Relaxed structures from a DFT study of interstitial O at the Si core of the Frank partial of vacancy type in SiC (P63mc)

They can include metastable forms and reference structures, such as a clean host or a free molecule. Learned potentials proposed many of the starting structures, and made any amorphous part.

The defect in the dipole's cell (C360OSi360), relaxed in r2SCAN:
721
Lattice="15.9459 -19.0004 0.0069 16.0182 19.0004 0.1043 0 0 12.3107" pbc="T T T"
Si 21.269 -10.88 0.047
C 15.931 -9.078 0.033
Si 19.466 -8.442 0.048
C 14.182 -6.493 0.047
C 21.251 -8.991 0.053
Si 24.797 -8.018 0.071
C 19.462 -6.561 0.063
C 24.796 -6.139 0.072
Si 15.966 -5.935 0.06
Si 21.213 -5.883 0.068
C 16.007 -4.066 0.087
C 21.205 -4.034 0.08
C 10.698 -3.71 0.063
Si 17.767 -3.446 0.086
Si 22.933 -3.371 0.079
Si 12.535 -3.337 0.091
C 17.834 -1.573 0.105
C 22.97 -1.546 0.085
Si 21.241 -0.962 0.093
Si 16.102 -0.938 0.125
C 16.101 0.928 0.141
C 21.246 0.883 0.101
Si 24.63 1.302 0.089
Si 19.508 1.537 0.112
C 8.989 2.871 0.117
C 14.286 3.413 0.141
C 19.494 3.409 0.108
Si 10.732 3.753 0.144
Si 21.265 3.949 0.098
Si 16.027 4.057 0.123
C 10.69 5.613 0.11
Si 7.125 5.754 0.067
C 21.285 5.819 0.092
C 16.009 5.931 0.106
Si 12.458 6.384 0.109
Si 17.772 6.564 0.097
C 7.132 7.661 0.067
C 12.467 8.265 0.094
C 17.769 8.458 0.086
Si 10.66 8.697 0.088
Si 15.993 9.078 0.088
C 10.661 10.583 0.074
C 12.674 -1.512 0.164
Si 10.968 -0.867 0.219
Si 14.372 1.552 0.175
C 11.033 0.922 0.277
Si 9.216 1.028 0.391
Si 6.365 0.229 1.23
C 7.993 -3.323 1.412
Si 4.465 -2.308 1.433
C 4.507 -0.358 1.362
Si 27.467 0.579 1.439
C 16.816 -16.749 1.496
C 18.634 -14.197 1.531
C 13.25 -14.036 1.523
Si 15.05 -13.485 1.53
C 9.733 -11.107 1.534
Si 13.291 -10.823 1.548
C 7.944 -8.396 1.511
Si 11.51 -8.151 1.546
C 6.162 -5.681 1.486
Si 7.966 -5.23 1.47
C 2.637 -2.905 1.466
Si 0.854 0.327 1.47
C 6.359 2.287 1.485
Si 2.691 2.883 1.486
Si 20.419 -13.514 1.554
C 15.048 -11.572 1.552
C 20.407 -11.586 1.577
Si 18.612 -10.997 1.567
C 18.593 -9.102 1.582
C 13.263 -8.933 1.56
C 23.926 -8.736 1.605
Si 16.824 -8.462 1.578
Si 22.119 -8.299 1.598
C 16.827 -6.575 1.597
C 22.116 -6.429 1.607
C 11.509 -6.269 1.559
Si 18.591 -5.948 1.604
Si 13.327 -5.835 1.588
Si 23.868 -5.684 1.616
C 18.613 -4.078 1.624
C 13.38 -3.986 1.626
C 23.84 -3.855 1.623
Si 15.162 -3.421 1.631
Si 20.359 -3.426 1.626
Si 9.81 -3.012 1.605
C 29.137 -2.934 1.613
Si 25.454 -2.831 1.618
C 20.418 -1.567 1.65
Si 23.877 -1.07 1.638
C 30.994 -0.303 1.61
C 27.395 2.517 1.609
Si 29.235 3.039 1.615
Si 8.042 3.314 1.631
C 22.114 3.299 1.639
Si 23.896 3.775 1.642
Si 18.641 4.045 1.649
C 8.035 5.226 1.618
C 23.938 5.626 1.629
C 18.642 5.923 1.636
Si 25.758 5.996 1.634
Si 9.781 6.107 1.642
Si 15.125 6.54 1.643
Si 20.421 6.487 1.629
C 9.8 7.993 1.628
Si 7.985 8.384 1.607
C 15.121 8.428 1.629
C 20.421 8.375 1.621
Si 23.994 8.713 1.624
Si 13.328 8.952 1.63
Si 18.658 9.068 1.622
C 13.315 10.857 1.616
C 18.643 10.969 1.611
Si 11.506 11.325 1.608
Si 22.201 11.407 1.609
Si 16.861 11.629 1.612
C 11.489 13.255 1.599
C 16.845 13.553 1.602
Si 13.226 14.092 1.606
Si 18.643 14.169 1.591
Si 15.008 16.752 1.596
C 15.252 -1.557 1.666
Si 13.53 -0.915 1.7
Si 18.677 -0.947 1.651
C 23.882 0.759 1.674
C 13.552 0.928 1.727
C 18.665 0.919 1.654
Si 22.093 1.436 1.654
Si 16.936 1.559 1.673
C 11.674 3.327 1.693
C 16.89 3.437 1.661
Si 13.405 3.995 1.677
C 13.37 5.848 1.651
C 9.94 -1.178 1.788
Si 11.817 1.511 1.79
C 8.758 -0.069 2.043
C 7.283 -0.564 2.617
Si 7.18 -2.515 2.908
Si 3.59 0.305 2.94
C 14.068 -16.69 3.042
Si 15.902 -16.094 3.04
Si 8.844 -7.856 3.05
C 8.826 -5.956 3.026
Si 5.313 -4.954 3.018
C 5.347 -3.008 2.981
C 1.754 -0.326 2.994
C 3.604 2.238 3.015
Si 5.418 2.91 3.034
C 15.928 -14.173 3.064
Si 17.727 -13.555 3.074
Si 12.391 -13.299 3.069
C 17.722 -11.639 3.099
C 12.389 -11.388 3.082
Si 15.947 -10.972 3.096
Si 21.268 -10.883 3.124
Si 10.64 -10.574 3.074
C 15.931 -9.079 3.111
C 21.25 -8.996 3.129
C 10.598 -8.683 3.078
Si 14.173 -8.369 3.105
Si 19.467 -8.441 3.126
Si 24.798 -8.031 3.146
C 19.465 -6.558 3.141
C 14.182 -6.492 3.125
C 24.797 -6.161 3.148
Si 15.967 -5.935 3.138
Si 21.219 -5.879 3.148
Si 10.652 -5.575 3.097
Si 26.504 -5.23 3.143
C 10.697 -3.71 3.14
C 26.464 -3.284 3.138
Si 28.155 -2.331 3.133
C 28.044 -0.268 3.087
Si 30.014 0.366 3.117
C 5.394 4.874 3.085
Si 7.125 5.753 3.145
C 7.132 7.66 3.144
C 10.664 10.579 3.148
C 21.304 10.838 3.149
Si 19.539 11.579 3.148
C 14.15 13.498 3.147
C 19.529 13.501 3.133
Si 15.935 14.185 3.141
C 15.918 16.115 3.133
Si 17.744 16.748 3.112
C 16.006 -4.066 3.166
C 21.217 -4.024 3.162
Si 17.766 -3.445 3.167
Si 22.949 -3.351 3.181
Si 12.534 -3.337 3.169
C 17.831 -1.573 3.19
C 12.673 -1.512 3.241
C 23.032 -1.5 3.228
Si 16.101 -0.937 3.205
Si 21.271 -0.938 3.202
C 16.103 0.928 3.219
C 21.226 0.896 3.197
Si 19.509 1.538 3.198
C 8.989 2.87 3.194
C 24.714 3.115 3.195
Si 26.549 3.311 3.176
C 14.286 3.413 3.218
C 19.491 3.411 3.186
Si 10.732 3.753 3.222
Si 21.26 3.959 3.182
Si 16.027 4.056 3.2
C 26.616 5.237 3.164
C 10.69 5.613 3.188
C 21.282 5.829 3.166
C 16.009 5.931 3.182
Si 23.079 6.317 3.168
Si 12.459 6.383 3.187
Si 17.772 6.565 3.174
C 23.079 8.194 3.162
C 12.469 8.263 3.171
C 17.769 8.459 3.163
Si 10.662 8.694 3.164
Si 21.323 8.945 3.158
Si 15.993 9.078 3.165
C 15.975 10.982 3.153
Si 14.176 11.558 3.154
Si 10.967 -0.867 3.297
Si 14.373 1.552 3.253
C 11.033 0.922 3.355
Si 24.302 1.339 3.417
Si 9.216 1.028 3.469
Si 6.363 0.228 4.309
C 4.505 -0.36 4.442
Si 7.966 -5.23 4.548
C 7.994 -3.323 4.49
C 2.635 -2.906 4.545
Si 4.463 -2.31 4.511
Si 0.806 0.324 4.534
C 16.799 -16.754 4.572
C 18.628 -14.202 4.608
C 13.245 -14.042 4.601
Si 15.042 -13.491 4.608
Si 20.416 -13.517 4.631
C 15.047 -11.574 4.629
C 9.737 -11.102 4.61
Si 18.611 -10.999 4.645
Si 13.29 -10.825 4.625
C 13.262 -8.934 4.637
C 7.944 -8.393 4.589
Si 11.509 -8.151 4.623
C 11.509 -6.269 4.636
C 6.162 -5.681 4.563
C 6.357 2.286 4.563
Si 2.68 2.877 4.562
C 20.406 -11.589 4.655
C 18.594 -9.102 4.659
C 23.925 -8.744 4.683
Si 16.824 -8.462 4.655
Si 22.115 -8.309 4.675
C 16.829 -6.575 4.675
C 22.109 -6.446 4.685
Si 18.594 -5.946 4.682
Si 13.327 -5.835 4.666
Si 23.86 -5.723 4.693
C 18.617 -4.076 4.701
C 13.379 -3.986 4.704
C 23.831 -3.914 4.701
Si 15.16 -3.421 4.708
Si 20.364 -3.419 4.704
Si 9.81 -3.012 4.683
Si 25.465 -2.962 4.693
C 29.104 -2.922 4.68
C 15.247 -1.557 4.743
C 20.427 -1.564 4.73
Si 24.174 -1.105 4.702
Si 18.685 -0.943 4.731
C 30.898 -0.307 4.666
C 25.3 0.419 4.68
Si 27.183 0.531 4.667
C 18.664 0.921 4.735
Si 22.209 1.489 4.724
C 27.383 2.513 4.693
Si 29.2 3.023 4.694
Si 8.042 3.314 4.709
C 16.887 3.438 4.739
C 22.1 3.355 4.724
Si 23.885 3.813 4.73
Si 18.639 4.046 4.726
C 8.035 5.225 4.696
C 23.939 5.657 4.713
C 13.371 5.847 4.728
C 18.641 5.925 4.714
Si 25.762 5.999 4.71
Si 9.781 6.106 4.72
Si 15.126 6.539 4.721
Si 20.419 6.494 4.706
C 9.801 7.991 4.706
Si 7.986 8.379 4.685
C 15.123 8.427 4.707
C 20.419 8.38 4.698
Si 23.995 8.717 4.701
Si 13.329 8.95 4.707
Si 18.657 9.069 4.699
C 13.316 10.852 4.694
C 18.642 10.97 4.689
Si 11.507 11.316 4.686
Si 22.201 11.407 4.687
Si 16.859 11.63 4.69
C 11.487 13.24 4.677
C 16.843 13.553 4.68
Si 13.213 14.097 4.68
Si 18.641 14.168 4.67
Si 14.973 16.753 4.666
Si 13.528 -0.914 4.777
C 13.552 0.928 4.804
Si 16.937 1.56 4.753
C 11.674 3.327 4.771
Si 13.406 3.994 4.755
C 9.94 -1.178 4.866
Si 11.817 1.511 4.867
C 8.758 -0.069 5.12
C 7.283 -0.565 5.694
Si 7.18 -2.516 5.985
Si 3.578 0.304 6.011
C 14.055 -16.695 6.122
Si 15.887 -16.1 6.117
C 15.924 -14.176 6.142
Si 12.393 -13.298 6.145
Si 8.844 -7.856 6.128
C 8.826 -5.956 6.104
Si 5.313 -4.954 6.096
C 5.348 -3.009 6.057
C 1.725 -0.328 6.06
C 3.598 2.235 6.091
Si 5.415 2.908 6.111
Si 17.723 -13.558 6.151
C 17.721 -11.641 6.177
C 12.392 -11.386 6.16
Si 15.946 -10.973 6.172
Si 21.268 -10.886 6.202
Si 10.641 -10.573 6.152
C 15.931 -9.079 6.188
C 21.249 -9.001 6.209
C 10.598 -8.682 6.157
Si 14.172 -8.37 6.182
Si 19.469 -8.44 6.203
Si 24.8 -8.041 6.227
C 19.468 -6.555 6.219
C 14.182 -6.493 6.202
C 24.8 -6.177 6.228
Si 15.967 -5.935 6.215
Si 21.224 -5.875 6.224
Si 10.652 -5.575 6.175
Si 26.511 -5.249 6.23
C 16.005 -4.066 6.242
C 21.229 -4.014 6.235
C 10.697 -3.71 6.218
Si 17.765 -3.445 6.242
Si 12.534 -3.337 6.246
Si 22.968 -3.331 6.233
C 26.476 -3.317 6.23
Si 28.15 -2.322 6.224
C 23.116 -1.441 6.238
Si 21.316 -0.92 6.249
C 28.073 -0.268 6.223
Si 29.962 0.355 6.213
Si 24.443 1.242 6.236
C 24.73 3.093 6.242
Si 26.551 3.321 6.237
C 5.392 4.872 6.162
C 26.619 5.248 6.244
Si 7.124 5.751 6.223
C 21.277 5.844 6.247
Si 23.074 6.334 6.243
C 7.131 7.658 6.222
C 23.076 8.206 6.241
C 12.471 8.26 6.249
C 17.769 8.46 6.241
Si 10.664 8.691 6.243
Si 21.321 8.948 6.237
Si 15.992 9.078 6.243
C 10.667 10.574 6.229
C 21.302 10.84 6.228
C 15.973 10.983 6.231
Si 14.173 11.559 6.231
Si 19.539 11.58 6.225
C 14.143 13.503 6.222
C 19.529 13.501 6.21
Si 15.928 14.187 6.216
C 15.903 16.118 6.204
Si 17.732 16.747 6.185
C 17.825 -1.573 6.261
C 12.672 -1.512 6.32
Si 16.097 -0.937 6.28
C 16.101 0.929 6.296
C 21.25 0.901 6.258
Si 19.522 1.536 6.269
Si 14.372 1.552 6.33
C 8.989 2.871 6.272
C 14.286 3.413 6.297
C 19.485 3.413 6.264
Si 10.732 3.753 6.3
Si 21.247 3.976 6.253
Si 16.027 4.057 6.278
C 10.691 5.612 6.266
C 16.009 5.931 6.261
Si 12.46 6.381 6.265
Si 17.773 6.565 6.253
Si 10.967 -0.867 6.375
C 11.033 0.922 6.432
Si 9.216 1.028 6.546
Si 6.363 0.227 7.382
C 4.504 -0.36 7.511
C 16.799 -16.754 7.648
C 6.162 -5.681 7.641
Si 7.966 -5.23 7.626
C 7.993 -3.323 7.568
C 2.634 -2.907 7.616
Si 4.463 -2.31 7.585
Si 0.806 0.324 7.613
C 6.357 2.286 7.639
Si 2.68 2.877 7.639
C 18.628 -14.202 7.685
C 13.245 -14.043 7.681
Si 15.042 -13.491 7.685
Si 20.416 -13.517 7.709
C 15.047 -11.574 7.707
C 20.406 -11.589 7.734
C 9.737 -11.103 7.689
Si 18.611 -10.999 7.721
Si 13.29 -10.825 7.702
C 18.594 -9.102 7.736
C 13.262 -8.934 7.716
Si 16.824 -8.462 7.732
C 7.944 -8.393 7.668
Si 11.509 -8.151 7.701
C 11.509 -6.269 7.715
Si 13.327 -5.835 7.743
C 30.899 -0.307 7.746
Si 18.641 14.168 7.744
Si 14.973 16.753 7.746
C 23.925 -8.744 7.764
Si 22.116 -8.309 7.752
C 16.829 -6.575 7.752
C 22.109 -6.446 7.761
Si 18.594 -5.945 7.759
Si 23.86 -5.722 7.761
C 18.617 -4.076 7.775
C 13.379 -3.986 7.781
C 23.831 -3.913 7.764
Si 15.16 -3.421 7.785
Si 20.363 -3.419 7.77
Si 9.81 -3.012 7.76
Si 25.465 -2.961 7.769
C 29.104 -2.922 7.766
C 15.247 -1.557 7.82
C 20.426 -1.563 7.768
Si 24.174 -1.105 7.774
Si 18.685 -0.943 7.79
C 25.297 0.42 7.795
Si 27.182 0.532 7.787
C 18.662 0.921 7.807
Si 22.198 1.492 7.792
Si 16.936 1.56 7.828
C 27.383 2.513 7.775
Si 29.2 3.023 7.768
Si 8.042 3.314 7.786
C 11.674 3.327 7.849
C 16.887 3.438 7.818
C 22.098 3.356 7.782
Si 23.884 3.812 7.758
Si 13.406 3.994 7.833
Si 18.639 4.047 7.803
C 8.035 5.225 7.773
C 23.938 5.656 7.773
C 13.371 5.847 7.807
C 18.641 5.925 7.793
Si 25.762 5.999 7.782
Si 9.782 6.106 7.798
Si 15.126 6.539 7.799
Si 20.418 6.494 7.787
C 9.802 7.991 7.784
Si 7.986 8.38 7.765
C 15.123 8.427 7.785
C 20.419 8.381 7.779
Si 23.995 8.717 7.78
Si 13.329 8.949 7.785
Si 18.657 9.069 7.778
C 13.316 10.852 7.772
C 18.642 10.97 7.767
Si 11.507 11.316 7.771
Si 22.201 11.407 7.765
Si 16.859 11.63 7.767
C 11.487 13.24 7.77
C 16.843 13.553 7.754
Si 13.213 14.097 7.762
C 9.939 -1.178 7.944
Si 13.527 -0.914 7.855
C 13.552 0.928 7.882
Si 11.817 1.511 7.945
C 8.757 -0.069 8.198
C 7.281 -0.564 8.771
C 5.347 -3.008 9.134
Si 7.179 -2.515 9.062
C 1.753 -0.326 9.126
Si 3.589 0.305 9.083
Si 24.301 1.336 9.067
C 14.068 -16.69 9.201
Si 15.902 -16.095 9.195
C 15.928 -14.173 9.22
Si 17.727 -13.555 9.228
Si 12.391 -13.3 9.221
C 12.389 -11.388 9.239
Si 15.947 -10.972 9.249
Si 10.64 -10.574 9.229
C 10.598 -8.683 9.236
Si 8.844 -7.856 9.207
C 8.826 -5.956 9.183
Si 5.313 -4.954 9.173
C 3.604 2.238 9.166
Si 5.418 2.91 9.188
C 5.393 4.874 9.24
C 17.722 -11.639 9.254
Si 21.268 -10.883 9.281
C 15.931 -9.079 9.265
C 21.25 -8.996 9.288
Si 14.173 -8.369 9.259
Si 19.468 -8.441 9.28
Si 24.798 -8.031 9.307
C 19.465 -6.558 9.296
C 14.182 -6.492 9.28
C 24.797 -6.16 9.307
Si 15.967 -5.935 9.292
Si 21.219 -5.879 9.299
Si 10.652 -5.575 9.253
Si 26.505 -5.23 9.317
C 16.006 -4.066 9.319
C 21.217 -4.024 9.308
C 10.697 -3.71 9.296
Si 17.766 -3.445 9.317
Si 12.534 -3.337 9.324
Si 22.949 -3.35 9.286
C 26.464 -3.283 9.322
Si 28.156 -2.332 9.315
C 17.83 -1.573 9.331
C 23.033 -1.497 9.25
Si 21.27 -0.937 9.295
Si 30.015 0.366 9.307
C 21.221 0.897 9.319
Si 19.506 1.538 9.339
C 8.989 2.871 9.349
C 24.712 3.113 9.29
Si 26.548 3.31 9.298
C 19.49 3.412 9.342
Si 21.259 3.96 9.326
C 26.615 5.236 9.325
C 10.691 5.613 9.344
Si 7.125 5.753 9.3
C 21.282 5.829 9.328
C 16.009 5.931 9.34
Si 23.079 6.317 9.319
Si 12.459 6.383 9.343
Si 17.772 6.565 9.331
C 7.132 7.66 9.301
C 23.079 8.194 9.319
C 12.469 8.263 9.327
C 17.769 8.459 9.32
Si 10.662 8.694 9.322
Si 21.323 8.945 9.316
Si 15.993 9.078 9.321
C 10.664 10.579 9.31
C 21.304 10.837 9.306
C 15.975 10.982 9.309
Si 14.176 11.557 9.307
Si 19.539 11.579 9.303
C 14.15 13.498 9.297
C 19.529 13.501 9.286
Si 15.935 14.184 9.291
C 15.918 16.114 9.275
Si 17.744 16.747 9.258
C 12.673 -1.512 9.398
Si 16.1 -0.937 9.355
C 28.049 -0.268 9.356
C 16.102 0.928 9.374
Si 14.373 1.552 9.409
C 14.286 3.413 9.375
Si 10.732 3.753 9.377
Si 16.027 4.056 9.357
Si 10.967 -0.867 9.453
C 11.033 0.922 9.51
Si 9.216 1.028 9.624
Si 6.364 0.228 10.461
C 7.993 -3.323 10.645
C 4.506 -0.358 10.59
C 16.816 -16.749 10.724
C 7.944 -8.396 10.746
C 6.162 -5.681 10.719
Si 7.966 -5.23 10.703
C 2.637 -2.905 10.695
Si 4.465 -2.309 10.663
Si 0.854 0.326 10.677
C 6.359 2.287 10.717
Si 2.691 2.883 10.716
C 18.634 -14.197 10.763
C 13.25 -14.037 10.759
Si 15.05 -13.486 10.762
Si 20.419 -13.514 10.786
C 15.048 -11.572 10.784
C 20.407 -11.586 10.811
C 9.733 -11.107 10.765
Si 18.612 -10.997 10.799
Si 13.291 -10.823 10.779
C 18.593 -9.102 10.814
C 13.263 -8.933 10.792
C 23.926 -8.736 10.843
Si 16.824 -8.462 10.81
Si 22.119 -8.298 10.829
Si 11.51 -8.151 10.779
C 16.827 -6.575 10.829
C 22.116 -6.429 10.839
C 11.509 -6.269 10.792
Si 18.591 -5.948 10.836
Si 13.327 -5.835 10.821
Si 23.868 -5.684 10.839
C 23.84 -3.854 10.842
Si 20.359 -3.426 10.848
Si 9.81 -3.012 10.838
C 29.137 -2.935 10.833
Si 25.454 -2.831 10.845
C 20.417 -1.567 10.848
Si 23.877 -1.07 10.842
C 30.994 -0.304 10.802
C 23.882 0.759 10.814
Si 29.235 3.038 10.846
Si 23.896 3.774 10.847
Si 7.985 8.384 10.842
C 13.315 10.856 10.849
C 18.643 10.969 10.845
Si 11.506 11.325 10.849
Si 22.201 11.407 10.843
Si 16.861 11.629 10.845
C 11.489 13.255 10.847
C 16.845 13.553 10.832
Si 13.226 14.092 10.837
Si 18.643 14.168 10.823
Si 15.008 16.752 10.816
C 18.613 -4.078 10.853
C 13.38 -3.986 10.859
Si 15.162 -3.421 10.863
C 15.252 -1.557 10.897
Si 13.53 -0.915 10.932
Si 18.677 -0.947 10.869
C 18.664 0.919 10.888
Si 22.092 1.437 10.856
Si 16.935 1.559 10.908
C 27.392 2.516 10.858
Si 8.042 3.314 10.864
C 11.674 3.327 10.927
C 22.113 3.299 10.866
C 16.889 3.437 10.896
Si 13.405 3.995 10.911
Si 18.641 4.046 10.88
C 8.035 5.226 10.851
C 23.938 5.625 10.858
C 13.37 5.848 10.885
C 18.642 5.923 10.871
Si 25.758 5.996 10.858
Si 9.781 6.107 10.875
Si 15.125 6.54 10.876
Si 20.421 6.488 10.865
C 9.8 7.993 10.862
C 15.121 8.428 10.863
C 20.421 8.375 10.857
Si 23.994 8.713 10.858
Si 13.328 8.952 10.863
Si 18.658 9.068 10.856
C 9.94 -1.178 11.022
Si 27.47 0.578 11.007
C 13.552 0.928 10.96
Si 11.817 1.511 11.022
C 8.757 -0.069 11.276
C 7.282 -0.564 11.849
Si 7.18 -2.515 12.14
C 5.347 -3.008 12.213
C 1.757 -0.323 12.215
Si 3.593 0.306 12.167
C 3.607 2.24 12.246
C 14.099 -16.683 12.276
Si 15.92 -16.083 12.272
C 15.937 -14.165 12.297
Si 17.732 -13.55 12.306
Si 12.399 -13.289 12.3
C 17.724 -11.636 12.332
C 12.392 -11.383 12.316
Si 15.948 -10.971 12.327
Si 10.638 -10.575 12.307
C 10.598 -8.685 12.312
Si 14.173 -8.369 12.337
Si 8.844 -7.856 12.283
C 8.826 -5.956 12.26
Si 10.652 -5.575 12.33
Si 5.313 -4.953 12.251
Si 5.419 2.911 12.266
C 5.395 4.875 12.318
Si 17.749 16.75 12.34
Si 26.505 -5.199 12.385
C 26.472 -3.209 12.386
Si 28.235 -2.329 12.379
C 28.414 -0.285 12.376
Si 30.167 0.358 12.366
O 26.138 0.497 12.399
C 24.743 3.11 12.399
Si 26.574 3.362 12.393
C 26.623 5.259 12.4
Si 23.08 6.309 12.399
C 23.08 8.188 12.396
Si 21.324 8.943 12.393
C 21.304 10.836 12.383
C 15.976 10.982 12.386
Si 14.177 11.558 12.386
Si 19.54 11.578 12.381
C 14.154 13.499 12.377
C 19.529 13.501 12.365
Si 15.938 14.185 12.371
C 15.923 16.116 12.36
